First-principles data

Task: estimate the TASK on r2SCAN geometries result for Si3Ge (space group P-4m2) in which Pb replaces 6.25% of the Ge atoms (7.5×10²⁰ cm⁻³) (ordered alloy, periodic array of neutral dopants, at the undoped r2SCAN lattice, no spin-orbit coupling) (remark: not checked against measurements).
Answer: energy of the conduction valley at 0.33 of the way from Γ to Z relative to the band edge in the undoped host 0.254 eV and change upon doping in the energy offset from the CBM of the conduction valley at fractional position 0.33 on the path from Γ to Z 0.051 eV

Task: estimate the LAK on r2SCAN geometries result for Si3Ge (space group P-4m2) in which Ti replaces 6.25% of the Ge atoms (7.5×10²⁰ cm⁻³) (ordered alloy, periodic array of neutral dopants, at the undoped r2SCAN lattice, no spin-orbit coupling) (remark: not checked against measurements).
Answer: energy of the conduction valley at 0.33 of the way from Γ to Z relative to the band edge in the undoped host 0.156 eV

Task: estimate the DFT (r2SCAN) result for Si3Ge (P-4m2) with Bi on 1.04% of the Si sites (3.8×10²⁰ cm⁻³) (ordered alloy, periodic array of neutral dopants, site beside 2 Si and 2 Ge, at the undoped r2SCAN lattice, site symmetry mm2, no spin-orbit coupling) (remark: not checked against measurements; another form is close in energy, and other methods may prefer it).
Answer: energy of the conduction valley at 0.33 of the way from Γ to Z relative to the band edge in the undoped host 0.189 eV and change upon doping in the energy offset from the CBM of the conduction valley at fractional position 0.33 on the path from Γ to Z -0.015 eV